DFT results

According to HSE06, the (110) surface of In$_5$S$_7$ (No. 12) (3.6 Å thick) has a workfunction of 4.9 eV.

At the HSE06 level, the (100) surface of RbKCaH$_4$ (No. 107) (6.6 Å thick) shows a calculated bandgap of 3.9 eV.